First-principles data

| Crystal | Symmetry | System | Theory | Result |
|---|---|---|---|---|
| SrRh6As4 | P-6m2 | - | the RPA on formation and cohesion (on PBEsol's orbitals) | RPA cohesive energy 4.78 eV per atom |
| NiFeS | Cmcm | - | r2SCAN+rVV10 | average volume per atom 15.0 Å3/atom |
| BaHgSe2 | Amm2 | gap: HSE06, wavelength: 589, thickness: 500 | r2SCAN+rVV10 with independent particles and HSE06's gap | ion-clamped dielectric constant within the independent-particle approximation (IPA) 6.96 |
| YNiGe3 | Cmmm | - | DFT (r2SCAN) | ΔHf -0.61 eV per atom |